First-principles data

[r2SCAN] WTiO₄ [Pmn2₁, No. 31], (001) biaxial strain, ε = +1%: longest distance from Ti to its first shell of neighbours = 2.052 Å, strain normal to the (001) plane = -1.253 %
[PBEsol] HfTi₇N₈ [P2/m, No. 10], (100) biaxial strain, ε = -1.5%: longest distance from Ti to its first shell of neighbours = 2.177 Å, strain normal to the (100) plane = 0.946 %
[rev-vdW-DF2] TiMo₃Se₄Te₄ [Pm, No. 6], (001) biaxial strain, ε = -1.2%: longest distance from Ti to its first shell of neighbours = 2.772 Å, strain normal to the (001) plane = 1.043 %
[PBE] C54-titanium disilicide, (001) biaxial strain, ε = -2.4%: longest distance from Ti to its first shell of neighbours = 2.722 Å, strain normal to the (001) plane = 0.656 %
[PBE] brookite titania [Pbca, No. 61]: longest distance from Ti to its first shell of neighbours = 2.099 Å
[PBE+D3(BJ)] Zr₂TiSnS₈ [P2/m, No. 10], uniaxial [100] strain of -0.75%: longest distance from Ti to its first shell of neighbours = 2.462 Å, mean transverse strain = 0.164 %
[PBEsol] Ti₂VC₃ [Immm, No. 71], (100) biaxial strain, ε = +1%: longest distance from Ti to its first shell of neighbours = 2.144 Å, strain normal to the (100) plane = -0.514 %
[PBE] ZrTiO₄ (zirconium titanate) [Cmmm, No. 65], (100) biaxial strain, ε = -0.8%: longest distance from Ti to its first shell of neighbours = 1.995 Å, strain normal to the (100) plane = 0.372 %
[PBEsol] Ta₅TiC₆ [C2/m, No. 12], (001) biaxial strain, ε = -2.4%: longest distance from Ti to its first shell of neighbours = 2.183 Å, strain normal to the (001) plane = 1.656 %
[PBE] TiMo₂ [Fmmm, No. 69], uniaxial [010] strain of -2%: longest distance from Ti to its first shell of neighbours = 2.748 Å, mean transverse strain = 0.659 %
[LDA] Ti₃Cr₃S [Cm, No. 8], (010) biaxial strain, ε = +0.8%: longest distance from Ti to its first shell of neighbours = 3.092 Å, strain normal to the (010) plane = -0.717 %
[PBEsol] Ba₂TiPbO₆ [Amm2, No. 38], (100) biaxial strain, ε = +1.2%: longest distance from Ti to its first shell of neighbours = 1.912 Å, strain normal to the (100) plane = -0.826 %
[PBE] BaTiO₃ (barium titanium oxide) [Amm2, No. 38]: longest distance from Ti to its first shell of neighbours = 2.252 Å
[PBE] TiSiO₄ (titanium orthosilicate) [P2, No. 3], (001) biaxial strain, ε = +3.6%: longest distance from Ti to its first shell of neighbours = 1.854 Å, strain normal to the (001) plane = -3.240 %
[PBEsol] Ti₃VSi₈ [C222, No. 21]: longest distance from Ti to its first shell of neighbours = 2.740 Å
[PBE] FeB-type titanium monosilicide, uniaxial [001] strain of +2%: longest distance from Ti to its first shell of neighbours = 2.786 Å, mean transverse strain = -0.417 %
[PBE] Ti₄TaGa₄Al [C2/m, No. 12], uniaxial [001] strain of +1%: longest distance from Ti to its first shell of neighbours = 2.880 Å, mean transverse strain = -0.293 %
[PBE] BaPbTi₂O₆ [Imm2, No. 44], (001) biaxial strain, ε = -0.5%: longest distance from Ti to its first shell of neighbours = 2.005 Å, strain normal to the (001) plane = 0.307 %
[PBEsol] Ti₂W₂Cu [Cm, No. 8], uniaxial [010] strain of +1%: longest distance from Ti to its first shell of neighbours = 3.267 Å, mean transverse strain = -0.424 %
[PBE] Ti₃VO₈ [Cm, No. 8], (001) biaxial strain, ε = +1%: longest distance from Ti to its first shell of neighbours = 2.166 Å, strain normal to the (001) plane = -0.850 %
[r2SCAN] ZrTi3Ge4Si4 [C2], -1% uniaxial strain along [001]: longest distance from Ti to its first shell of neighbours = 3.322 Å, mean transverse strain = 0.255 %
[PBE] Ti₃CoPd₂Ge₃ [Amm2, No. 38]: longest distance from Ti to its first shell of neighbours = 3.061 Å
[PBEsol] Ti₂SiGe [Pmmm, No. 47]: longest distance from Ti to its first shell of neighbours = 2.875 Å
[PBEsol] HfTi₃ [Imm2, No. 44], uniaxial [100] strain of -1.2%: longest distance from Ti to its first shell of neighbours = 3.009 Å, mean transverse strain = 0.394 %
[PBEsol] TiV₂NbO₈ [Cmm2, No. 35], uniaxial [001] strain of -1%: longest distance from Ti to its first shell of neighbours = 1.999 Å, mean transverse strain = 0.293 %
[PBEsol] HfZr₃Ti₂N₆ [Cm, No. 8], (001) biaxial strain, ε = -0.5%: longest distance from Ti to its first shell of neighbours = 2.247 Å, strain normal to the (001) plane = 0.335 %
[r2SCAN] Ba₂SrTi₃O₉ [Cmmm, No. 65], uniaxial [100] strain of +2.4%: longest distance from Ti to its first shell of neighbours = 2.030 Å, mean transverse strain = -0.513 %
[PBEsol] HfTiN [Cmmm, No. 65], uniaxial [010] strain of +2.4%: longest distance from Ti to its first shell of neighbours = 2.087 Å, mean transverse strain = -0.524 %
[r2SCAN] Ba₃HfTi₂O₉ [Amm2, No. 38]: longest distance from Ti to its first shell of neighbours = 1.980 Å
[PBE] TiNb₂N₃ [C2/m, No. 12], (001) biaxial strain, ε = -3.6%: longest distance from Ti to its first shell of neighbours = 2.109 Å, strain normal to the (001) plane = 3.767 %
[PBEsol] TiCo₂NiSi₂ [Pmc2₁, No. 26]: longest distance from Ti to its first shell of neighbours = 2.729 Å
[PBEsol] TiRuNi2Si8 [Cmmm], at 16 GPa: longest distance from Ti to its first shell of neighbours = 2.489 Å, change in volume = -8.072 %